First-principles data

When a surface Ir atom (bonded to O and 9 Ir, and to Si of the adsorbate; 1.2 Å below the adsorbate-free surface's top heavy atom) beside intact adsorbed SiBr4 on Ir(111)-(2×2) with 0.25 ML of O in fcc sites (surface concentration Γ = 0.98 nm⁻²) is calculated with r2SCAN ΔSCF on r2SCAN+rVV10 geometries (remark: its lab check passed, but had no case like this; at best metastable, as a reacted form is lower), the core-level Ir 4f7/2 binding energy (from the Fermi level, calibrated to one measured line) is 60.61 eV, the core-level Ir 4f7/2 binding-energy shift (relative to the substrate's own line) is -0.20 eV, the initial-state part of the Ir 4f7/2 shift (relative to the substrate's own line) is -0.35 eV and the final-state (screening) part of the Ir 4f7/2 shift (relative to the substrate's own line) is 0.15 eV.